Simulation summary

Within DFT (PBEsol), the band of the O-H stretch of hydrogen-bonded OH bonded to Si (the 2nd highest in wavenumber of 3 such; one mode per cell) at the reacting site after the step O-H* + SiMe3(OEt) → O-SiMe2(OEt)* + CH4 on a-SiO₂ surface at a coverage of 4.1 OH/nm² (1.5 nm² cell) (remark: one small patch, and a learned potential made the glass; the product may have lower forms) is found to have a mean bond distance of the stretching bonds of 1.007 Å.